Calculated properties

wurtzite AlN in P63mc, hexagonal, H-N pair (H_i–N_i), charge +1, C1 symmetry, local vibrational mode: the 2nd highest of 4, a bend or wag of H across its bond to N | DFT-r2SCAN | harmonic wavenumber ν̃ 1554 cm-1 | wavenumber ν̃ in the harmonic approximation for ²H on the defect's H site 1160 cm-1 | harmonic LVM frequency (defect nitrogen as ¹⁵N instead of ¹⁴N) 1551 cm-1 | harmonic wavenumber ν̃ with one nitrogen-14 atom 1.35 Å from the defect's nitrogen replaced by nitrogen-15 1550 cm-1
bare Ru(0001) surface, band of the symmetric Ru-Si stretch of Si bonded to three Ru (one mode per cell) at the reacting site after the step SiH2Cl* → SiH2* + Cl* (earlier: SiH2Cl2 dissociates at its bond to Cl), 1.0 nm² cell | r²SCAN+rVV10 (remark: such values missed their lab check in r2SCAN+rVV10; two H had left the Si atom beforehand, which the equation doesn't show; the product may have lower forms) | band position (harmonic approximation) 381 cm-1 | ν̃_harm with H replaced by ²H 381 cm-1
otherwise hydrogen-terminated Si(110) surface, band of the rock of CH3 bonded to Si (mixed with the rock of CH3 bonded to Ga; 2 modes per cell) at the reacting site after the step Ga(CH3)3(g) → Ga(CH3)2* + CH3* (at two bonded surface atoms (bare Si and bare Si)), 1.3 nm² cell | r²SCAN+rVV10 (remark: the product may have lower forms) | intensity-weighted mean harmonic frequency 777 cm-1 | ν̃_harm with H replaced by ²H 612 cm-1
a-HfO2 with 6.7 surface OH sites per nm², band of the O-H stretch of weakly hydrogen-bonded OH bonded to two Hf (the lower in wavenumber of 2 such; one mode per cell) at the reacting site before the step O-HfCl3* + H2O → O-HfCl2(OH)* + HCl (earlier: HfCl4 binds at O-H and loses Cl as HCl), 1.2 nm² cell | rev-vdW-DF2 (remark: such values missed their lab check in r2SCAN+rVV10; one small patch, and a learned potential made the glass) | band position (harmonic approximation) 3527 cm-1
a-SiO2 with 4.1 surface OH sites per nm², loss peak (mostly the Si-O stretch of O bonded to Hf and Si; the lower in wavenumber of 2 such) in the infrared difference spectrum (after less before, reacting groups only, field normal to the surface, 20 cm-1 line width) of the step (O)2HfCl2* + H2O → (O)2HfCl(OH)* + HCl (earlier: HfCl4 binds at O-H and loses Cl as HCl, then the grafted group loses Cl as HCl to another O-H), 1.5 nm² cell | r²SCAN+rVV10 (remark: such values missed their lab check in r2SCAN+rVV10; one small patch, and a learned potential made the glass; the product may have lower forms) | band position (harmonic approximation) 1009 cm-1
Si0.5Ge0.5(100) bearing OH at the Si end and H at the Ge end of each dimer, zigzagging along the dimer row, band of the O-H stretch of hydrogen-bonded OH bonded to Si (2 modes per cell) at the reacting site after the step O-H* + MoO2Cl2 → O-MoO2Cl* + HCl, 1.2 nm² cell | r²SCAN+rVV10 (remark: one random arrangement of the alloy; the product may have lower forms) | intensity-weighted mean harmonic frequency 3683 cm-1 | ν̃_harm with H replaced by ²H 2683 cm-1
wurtzite BeO in P63mc, hexagonal, B-vacancy pair (BBe–VBe), charge -1, Cs symmetry, local vibrational mode: the only one, mainly a stretch of O-B | HSE06 at r²SCAN's lattice (remark: its lab check passed, but had no case like this; may lie within the host's longitudinal optical band) | harmonic wavenumber ν̃ 1152 cm-1
a-InGaZnO4 with 6.9 surface OH sites per nm², band of the antisymmetric deformation of CH3 bonded to Ga (4 modes per cell) at the reacting site before the step O-GaMe2* + H2O → O-GaMe(OH)* + CH4 (earlier: GaMe3 binds at O-H and loses Me as CH4), 1.2 nm² cell | r²SCAN+rVV10 (remark: such values missed their lab check in r2SCAN+rVV10; one small patch, and a learned potential made the glass) | intensity-weighted mean harmonic frequency 1446 cm-1 | ν̃_harm with H replaced by ²H 1045 cm-1
ordered Hf0.5Zr0.5O2 in Pc, monoclinic, Ta-H pair (Ta_Hf–H_i), polar orthorhombic phase, Hf and Zr in alternate (001) planes, charge -1, C1 symmetry, local vibrational mode: the highest of 3, mainly a stretch of Ta-H | PBEsol at r²SCAN's lattice | harmonic wavenumber ν̃ 1601 cm-1
2H-MoS2, vacancy-H pair (Va_S–H_i), 2H polytype, at the measured lattice, charge +1, C3v symmetry, local vibrational mode: the highest of 2 | DFT-HSE06 | harmonic wavenumber ν̃ 1075 cm-1
wurtzite GaN, Li-Mn pair (LiGa–MnGa), charge 0, Cs symmetry, local vibrational mode: the 3rd highest of 7, mostly of atoms other than the defect's Li, in a phonon gap | PBEsol at r²SCAN's lattice (remark: its lab check passed, but had no case like this) | harmonic wavenumber ν̃ 476 cm-1
β-Si3N4(0001) with 6.0 NH2 and 6.0 NH per nm², band of the antisymmetric N-H stretch of weakly hydrogen-bonded NH2 bonded to Hf and Si (one mode per cell) at the reacting site before the step N-H* + N-HfCl3* → (N)2HfCl2* + HCl (earlier: HfCl4 binds at N-H and loses Cl as HCl), 1.5 nm² cell | rev-vdW-DF2 (remark: such values missed their lab check in r2SCAN+rVV10) | band position (harmonic approximation) 3447 cm-1
monoclinic Ga2O3, Li-Si pair (LiGa–SiGa), charge -1, at a 4-fold site of Ga and a 6-fold site of Ga, C1 symmetry, local vibrational mode: the 3rd highest of 4, mainly a stretch of O-Si | RPBE at r²SCAN's lattice (remark: its lab check passed, but had no case like this) | harmonic wavenumber ν̃ 848 cm-1
OH-terminated wurtzite ZnO(0001) (5.6 bridging OH nm⁻²), band of the symmetric Mo-O stretch of O bonded to Mo and Zn (one mode per cell) at the reacting site after the step O-H* + MoO2Cl2 → O-MoO2Cl* + HCl, 1.1 nm² cell | DFT-PBEsol (remark: such values missed their lab check in r2SCAN+rVV10; the slab has an unscreened polarization field; the product may have lower forms) | band position (harmonic approximation) 832 cm-1
bare InP(110), band of the rock of CH3 bonded to N (the higher in wavenumber of 2 such; one mode per cell) at the reacting site after the step SiMe3(NMe2) → SiMe3* + NMe2*, 1.5 nm² cell | DFT-PBEsol (remark: the product may have lower forms) | band position (harmonic approximation) 1203 cm-1
hydroxylated monoclinic ZrO2(-111), with 4.5 bridging OH per nm², band of the Hf-O stretch of O bonded to Hf and Zr (one mode per cell) at the reacting site after the step O-HfCl3* + H2O → O-HfCl2(OH)* + HCl (earlier: HfCl4 binds at O-H and loses Cl as HCl), 1.3 nm² cell | rev-vdW-DF2 (remark: such values missed their lab check in r2SCAN+rVV10; the product may have lower forms) | band position (harmonic approximation) 692 cm-1